Simulation summary

Task: estimate the r2SCAN meta-GGA result for a Zn atom (bonded to 4 O; 2.90 Å from the defect) at interstitial H (charge +1; as a hydroxyl; nearest metals Zn at 2.4 Å, In at 2.7 Å, Zn at 2.9 Å, Ga at 3.0 Å and Zn at 3.0 Å) in a-InGaZnO₄ (cooling rate 3 K/ps) (remark: such values missed their lab check; a learned potential made the glass; includes a lasting rearrangement of the glass).
Answer: quadrupole coupling C_Q of ⁶⁷Zn 15.6 MHz and field-gradient asymmetry η 0.79